Simulation summary

According to r²SCAN+rVV10, the band of the rock of NH2 bonded to Si (4 modes per cell) at the reacting site after the step N-H* + HfCl4 → N-HfCl3* + HCl on α-cristobalite SiO2(101) with 4.9 NH2 per nm² (1.6 nm² cell) (remark: such values missed their lab check in r2SCAN+rVV10; one of several forms of this termination; the product may have lower forms; less sure, as it couples to atoms that were held) has an ω$_{harm}$ (lowest mode of the band) of 851 cm-1 and a position of the band's highest-lying mode in the harmonic approximation of 884 cm-1. At the PBEsol on rescaled r²SCAN geometries level, a free-standing [111] nanowire (d = 0.86 nm) of Mo (No. 229) (10 atoms/cell) (remark: not checked against measurements) shows an energy per atom relative to the bulk crystal at 0 K of 1.545 eV/atom and a surface excess energy based on nominal area at 0 K of 3.43 J m-2.